substitutional nitrogen (N_O) near the interface in an amorphous HfO2-on-InGaZn4O7 stack, both layers amorphous, layer: amorphous InGaZn4O7, distance from interface 2: 2.9 Å, bonded atoms: 1 Ga + 3 Zn by HISS (remark: one site in one model; a metastable level in HSE06; the glass itself may hold the carrier; includes a wider rearrangement of the stack; not converged with the cell's size; its depth differs with its charge; the same calculation in HSE06 missed its lab check) → thermodynamic charge-state transition energy (+3/+2) measured from the valence band top of amorphous InGaZn4O7 3.11 eV, thermodynamic charge-state transition energy (+2/+1) measured from the valence band top of amorphous InGaZn4O7 2.70 eV, thermodynamic charge-state transition energy (+1/0) measured from the valence band top of amorphous InGaZn4O7 2.67 eV